{"formula": "Mn/Ru(0001) surface alloy with 0.25 ML Mn in the top layer", "xc": "GGA-PBEsol", "remark": "the added element's arrangement is assumed", "εd (surface-layer Mn, EF = 0) [eV]": -0.55, "εd (surface-layer Ru, EF = 0) [eV]": -1.44}
{"formula": "gaseous InF3(py)", "case": "name: trifluoro(pyridine)indium", "xc": "binary-encounter-Bethe (BEB) theory on Hartree-Fock orbitals with an ωB97M-V threshold", "remark": "not checked against measurements", "Maxwellian EII rate coefficient at kT_e = 2 eV [m³/s]": 1.2e-16, "Maxwellian EII rate coefficient at kT_e = 3 eV [m³/s]": 1.4e-15, "Maxwellian EII rate coefficient at kT_e = 5 eV [m³/s]": 1.2e-14, "Maxwellian EII rate coefficient at kT_e = 10 eV [m³/s]": 8.1e-14}
{"formula": "second intermediate in In–As bond cleavage of InCl₂(H₂O)-AsH₂ (InAs cluster model) by HCl in water", "case": "3 further explicit waters, etchant at 1 mol/L, its parts already together, a path on which the metal first binds the new group; at this point: with the bond whole and a new group other than water on the metal", "xc": "ωB97M-V/SMD//B3LYP-D4", "Wiberg bond index of the In–As bond to the leaving group": 0.49, "q_IAO(central In) [e]": 1.09, "IAO partial charge of the leaving arsenic atom [e]": 0.29}
{"formula": "AlH3 adsorbed on Al-terminated γ-TiAl(110)", "xc": "detailed balance with unit sticking on RPBE//rev-vdW-DF2", "remark": "the same calculation in rev-vdW-DF2 missed its lab check on binding energies", "log10 of the thermal desorption rate constant k_des in s⁻¹ at 200 °C": 0.1, "log10 of the thermal desorption rate constant k_des in s⁻¹ at 300 °C": 2.9, "log10 of the thermal desorption rate constant k_des in s⁻¹ at 400 °C": 4.9}
{"formula": "amorphous oxide with a metal composition of In:Ga:Zn = 4:1:1", "case": "O atom (neighbours Ga at 1.80 Å (which has 4 O), In at 2.13 Å (6 O), In at 2.14 Å (6 O)), defect-free quenched configuration #4", "xc": "LAK ΔSCF on r2SCAN geometries", "remark": "not checked against measurements; a learned potential made the glass", "EB(O 1s) − ⟨EB(O 1s, defect-free film)⟩ [eV]": 0.18}
{"formula": "trimethylaluminium on clean Cu₂O(111)", "case": "coverage 0.81 per nm², reacted: split into AlCH3 (on O), CH3 (on O) and CuCH3O (with CuO from the surface, unbound), 2 Al-C bonds opened", "xc": "HSE06-D3//r2SCAN+rVV10", "remark": "not checked against measurements; counts from the monomer, though the vapour can be largely dimers; other products may be lower", "adsorption energy with surface reaction, referenced to the gas-phase molecule (exothermic negative) [eV]": -4.22}
{"formula": "acid dissociation [Pd(C₆H₅N₃)(H₂O)₃]²⁺ ⇌ [Pd(C₆H₄N₃)(H₂O)₃]⁺ + H⁺ in water", "case": "ligand, in any protonation state: benzotriazole", "xc": "LC-ωPBE-D3(BJ)/SMD//B3LYP-D4 with no outer waters and a literature proton hydration energy", "remark": "the same calculation in ωB97M-V/SMD missed its lab check; the method's mean absolute error on like measurements is 4.1 log units", "acid dissociation exponent at 25 °C": 2.5}
{"formula": "gaseous CH2F", "case": "name: fluoromethyl radical", "xc": "ωB97M-V//ωB97X-D3(BJ)", "C-centred 2p character of the orbital holding the additional electron in the structurally relaxed anion [%]": 73, "C-centred 2s character of the orbital holding the additional electron in the structurally relaxed anion [%]": 13, "F-centred 2p character of the orbital holding the additional electron in the structurally relaxed anion [%]": 9, "r.m.s. radius of the attached electron's orbital in the geometry-optimised anion [Å]": 1.4}
{"formula": "an O vacancy in amorphous In-Zn oxide (In:Zn = 1:2)", "case": "156-atom sample no. 5", "xc": "HSE", "remark": "a learned potential made the glass; not checked against measurements; the highest saddle's energy is only estimated", "percolation threshold energy for long-range hopping above the most stable site, charge state +2 [eV]": 1.11}
{"formula": "decomposition of adsorbed Ta(NH₂)Br₂ to adsorbed Ta(NH)Br₂ and adsorbed H on the nitrogen-terminated (10-11) face of ε-TaN", "xc": "optB88-vdW//rev-vdW-DF2", "remark": "this method puts whole depositions too far uphill", "ΔE_rxn (species adsorbed separately) [eV]": -1.46}
{"formula": "gas-phase electron-impact dissociative ionization e + TeO₂Br → TeOBr⁺ + O + 2e", "xc": "CCSD(T)//ωB97X-D3(BJ)", "remark": "not checked against measurements", "thermochemical threshold at 0 K [eV]": 11.33}
{"formula": "ZnO", "case": "oxygen–zinc divacancy (Va_O–Va_Zn), charge +1, spin 1/2, about C1 symmetry, nucleus: Zn with 4 O at 1.93 to 2.00 Å, 2.0 Å from the atom with the most spin, the lower in isotropic coupling's size of 2 such", "xc": "r2SCAN on HSE06 geometries", "quadrupole coupling constant of ⁶⁷Zn [MHz]": 14.0, "N↑ − N↓ in the atom's Voronoi cell [electrons]": 0.010}
{"formula": "pristine (010) facet of Pnma NiSi (smallest lattice constant b)", "case": "Cl atom (in BCl2; bonded to B, and to Ni of the surface) of reacted BCl3 (split into BCl2 (on Ni and Si) and Cl (on Si)), adsorbate coverage of 0.89 per nm²", "xc": "PBEsol ΔSCF on r2SCAN+rVV10 geometries", "remark": "not checked against measurements; the thin slab distorts; the surface is metastable, as it has a lower form; other products may be lower", "Cl 2p3/2 binding energy plus the adsorbate-free surface's work function minus the 2p3/2 binding energy of Cl bonded to B in gaseous BCl₃ [eV]": -3.42}
{"formula": "reaction of CH₃C(O)OOH with SnH₃(GeH₃) in water to give CH₃COOH and SnH₃(OGeH₃)", "case": "1 M in pure H2O, no dissociation, no explicit solvent waters", "xc": "r2SCAN-D4/SMD//B3LYP-D4", "remark": "checked against only a few measurements", "Gibbs free energy of reaction at 25 °C [kJ/mol]": -319.8}
{"formula": "amorphous oxide with a metal composition of In:Ga:Zn = 1:4:1", "case": "Ga atom (bonded to 4 O; 2.77 Å from the defect) at interstitial H (charge +1; as a hydroxyl; nearest metals Ga at 2.4 Å, Ga at 2.6 Å, In at 2.6 Å, Ga at 2.8 Å and Ga at 2.9 Å)", "xc": "r²SCAN", "remark": "such values missed their lab check; a learned potential made the glass; includes a lasting rearrangement of the glass", "⁷¹Ga quadrupole coupling constant (C_Q) [MHz]": -15.8, "asymmetry ηQ of the quadrupole coupling tensor": 0.60}
{"formula": "amorphous InGaZnO4 (cooled at 270 K/ps)", "case": "Zn atom (neighbours O at 1.94, 2.00, 2.06 and 2.20 Å; nearest metal Zn at 3.11 Å; 2.09 Å from the defect) at an O vacancy (charge +1; the missing O was bonded to 2 In and 2 Zn; nearest metals Zn at 1.8 Å, In at 2.0 Å, Zn at 2.1 Å, In at 2.4 Å and Ga at 3.4 Å)", "xc": "HSE06 on r2SCAN geometries", "remark": "not checked against measurements; a learned potential made the glass; it may ionize in a larger cell; the isotropic part lacks core polarization; this form is never the stable one in HSE06", "⁶⁷Zn isotropic hyperfine parameter A_iso [MHz]": 65.7, "zinc-67 principal hyperfine parameter A of smallest magnitude [MHz]": 62.6, "⁶⁷Zn hyperfine tensor eigenvalue of second-largest magnitude [MHz]": 63.6, "largest-magnitude ⁶⁷Zn A-tensor principal component [MHz]": 70.8}
{"formula": "amorphous oxide with a metal composition of In:Ga:Zn = 3:1:2", "case": "Ga atom (bonded to 4 O; 3.75 Å from the defect) at interstitial H (charge -1; as H on metal; nearest metals In at 1.7 Å, In at 3.1 Å, In at 3.3 Å, Ga at 3.6 Å and Zn at 3.7 Å)", "xc": "HSE06 on r2SCAN geometries", "remark": "such values missed their lab check; a learned potential made the glass; usually not the lowest form at this charge", "⁷¹Ga quadrupole coupling constant (C_Q) [MHz]": 10.5}
{"formula": "monoclinic HfO₂", "sg": "P2₁/c", "case": "carbon–hydrogen complex (C_O–Hᵢ), ground-state configuration in each charge state", "xc": "HSE", "remark": "not checked against measurements", "(+3/+1) charge transition level above the VBM at -1.5% hydrostatic volume change [eV]": 2.541, "(+3/+1) charge transition level above the VBM at +1.5% hydrostatic volume change [eV]": 2.615, "defect level E(+3/+1) − Ev, (001) biaxial strain of -2% [eV]": 2.689, "defect level E(+3/+1) − Ev, (001) biaxial strain of +2% [eV]": 2.545, "thermodynamic transition level ε(+3/+1) relative to the valence band maximum, uniaxial stress along [100] giving -1% strain [eV]": 2.598, "thermodynamic transition level ε(+3/+1) relative to the valence band maximum, uniaxial stress along [100] giving +1% strain [eV]": 2.535}
{"formula": "amorphous gallium-zinc oxide (2:1 Ga:Zn)", "case": "O atom (bonded to 2 Ga and 1 Zn at 1.85 to 1.96 Å), defect-free quenched configuration #2", "xc": "r²SCAN", "remark": "such values missed their lab check; a learned potential made the glass", "¹⁷O quadrupolar coupling constant C_Q [MHz]": 5.73, "asymmetry ηQ of the quadrupole coupling tensor": 0.55}
{"formula": "adsorbed Al(CH₃)₂Br on Mo(321)", "xc": "rev-vdW-DF2", "remark": "some starts fell apart, so it may be short-lived", "zero-point energy change on adsorption (ΔZPE) [eV]": -0.02, "Bader charge on the adsorbate (net) [e]": -0.31, "work function change upon adsorption at one adsorbate per 1.11 nm² [eV]": -0.23, "wavenumber of the stiffest harmonic adsorbate mode [cm⁻¹]": 3006}
{"formula": "Zn-atom loss from Zn(NCO)⁻ to give NCO⁻ in the gas phase", "xc": "ωB97M-V//ωB97X-D3(BJ)", "remark": "not checked against measurements", "energy change on dissociation at 0 K [eV]": 0.66}
{"formula": "Si(100)-2×1 saturated with one OH and one H per dimer (OH groups aligned on one side of the row)", "case": "band of the Hf-O stretch of O bonded to Hf and Si (mixed with the motion of the slab's own bonds; one mode per cell) at the reacting site after the step O-H* + Hf(NEtMe)4 → O-Hf(NEtMe)3* + HNEtMe, 1.2 nm² supercell", "xc": "rev-vdW-DF2", "remark": "the product may have lower forms", "wave number (harmonic) [cm⁻¹]": 455}
{"formula": "slab model of the tetragonal Hf₀.₅Zr₀.₅O₂ (100) surface (P42/nmc, free-standing, 8 cation layers)", "case": "3.6 × 3.6 × 5.2 Å cell setting, Hf/Zr ordered in alternate layers, 2 O removed per 37 Å² of each surface and 2 F added per atom removed", "xc": "r2SCAN on r2SCAN+rVV10 geometries", "remark": "not checked against measurements", "polymorph energy of the bulk from which the slab was cut, measured from the monoclinic (P21/c) bulk [meV per cation]": 113.7}
{"formula": "fcc-Ir(111)/S/fcc-Ir(111) with an interfacial S areal density of 12.1 nm⁻²", "case": "lower layer first, close-packed directions parallel, aligned electrodes", "xc": "LAK + Landauer transport", "remark": "the same calculation in r2SCAN missed its lab check on sharp joins of pure metals; an idealized interface", "resistance-area product [fΩ m²]": 0.913, "1 − T̄ (T̄ = mean electron transmission probability) [%]": 62.9, "G/A (Landauer) [×10¹⁵ S/m²]": 0.6895}
{"formula": "gas-phase reaction Hf(N(CH3)2)3Cp + SiH(NH2)3 → HfH(N(CH3)2)2Cp + Si(NH2)3(N(CH3)2)", "case": "second reactant: a molecular model of a hydride on nitride; surface modeled: silicon nitride", "xc": "transition-state theory with Eckart tunneling on PW6B95-D3(BJ)//ωB97X-D3(BJ)", "remark": "not checked against measurements", "log₁₀ of the rate coefficient in cm³ molecule⁻¹ s⁻¹ at 100 °C in the high-pressure limit": -20.5, "log₁₀ of the rate coefficient in cm³ molecule⁻¹ s⁻¹ at 200 °C in the high-pressure limit": -20.0, "log₁₀ of the rate coefficient in cm³ molecule⁻¹ s⁻¹ at 300 °C in the high-pressure limit": -19.6, "log₁₀ of the rate coefficient in cm³ molecule⁻¹ s⁻¹ at 400 °C in the high-pressure limit": -19.3}
{"formula": "aqueous equilibrium [Cr(H2O)6]³⁺ + C6H5O7³⁻ ⇌ [Cr(C6H5O7)(H2O)3] + 3 H2O", "case": "ligand, in any protonation state: citrate", "xc": "r2SCAN-D4/SMD//B3LYP-D4 with no outer waters", "remark": "the same calculation in ωB97M-V/SMD missed its lab check; the method's mean absolute error on like measurements is 8.8 log units", "base-10 logarithm of the binding constant K at 25 °C": 42.9}
{"formula": "gas-phase proton-transfer reaction AlH(CH₃)₂ + HCl → AlH(CH₃)Cl + CH₄", "xc": "transition-state theory with Eckart tunneling on PW6B95-D3(BJ)//ωB97X-D3(BJ)", "remark": "the same calculation in ωB97M-V missed its lab check on rates", "log₁₀ of the rate coefficient in cm³ molecule⁻¹ s⁻¹ at 100 °C in the high-pressure limit": -12.9, "log₁₀ of the rate coefficient in cm³ molecule⁻¹ s⁻¹ at 200 °C in the high-pressure limit": -12.9, "log₁₀ of the rate coefficient in cm³ molecule⁻¹ s⁻¹ at 300 °C in the high-pressure limit": -12.8, "log₁₀ of the rate coefficient in cm³ molecule⁻¹ s⁻¹ at 400 °C in the high-pressure limit": -12.8}
{"formula": "amorphous oxide with a metal composition of In:Ga:Zn = 10:1:1", "case": "In atom (bonded to 5 O at 2.12 to 2.28 Å), defect-free quenched configuration #4", "xc": "HSE06 on r2SCAN geometries", "remark": "such values missed their lab check, which had only other elements; a learned potential made the glass", "¹¹⁵In quadrupolar coupling constant C_Q [MHz]": 98}
{"formula": "gaseous CrO2", "case": "name: chromium dioxide", "xc": "binary-encounter-Bethe (BEB) theory on Hartree-Fock orbitals with an ωB97M-V threshold", "remark": "not checked against measurements; its ionization threshold is unsure; Hartree-Fock's electronic state may differ from DFT's", "peak total electron-impact ionisation cross-section [Å²]": 5.40, "energy of the electron-impact ionisation cross-section maximum [eV]": 107}
{"formula": "N-covered RuAl(110) at a coverage of 8.0 N atoms/nm², starting from the clean surface", "case": "reaction NH3(g) → N(surface) + 3/2 H2(g), surface unit cell of 1.00 nm²", "xc": "rev-vdW-DF2//r2SCAN+rVV10", "remark": "r2SCAN+rVV10 missed its lab check; r2SCAN+rVV10's magnetism here may be an artefact; this coverage is unstable against its neighbours, or a lower structure was missed", "mean ΔE_rxn from zero up to this coverage [eV]": 0.47}
{"formula": "bare tungsten(110)", "case": "reaction WOCl4 → WOCl3* + Cl* at a full inhibitor layer of butanethiol (bound by BuSH → C4H9* + S* + ½ H2; 2.7 per nm²), less one molecule per cell,, 1.48 nm² surface unit cell", "xc": "r2SCAN+rVV10", "remark": "an unconfirmed saddle", "Bader net atomic charge of the reacting Cl at the saddle point [e]": -0.60}
{"formula": "amorphous In2O3", "case": "O atom (neighbours In at 2.08 Å (which has 5 O), In at 2.13 Å (5 O), In at 2.38 Å (6 O), In at 2.64 Å (6 O); 3.89 Å from the defect) at an O vacancy (charge 0; the missing O was bonded to 4 In; nearest metals In at 1.8 Å, In at 2.2 Å, In at 2.9 Å, In at 3.0 Å and In at 3.1 Å)", "xc": "r2SCAN ΔSCF", "remark": "not checked against measurements; a learned potential made the glass; it may ionize in a larger cell; includes a lasting rearrangement of the glass", "EB(O 1s) − ⟨EB(O 1s, defect-free film)⟩ [eV]": -0.25}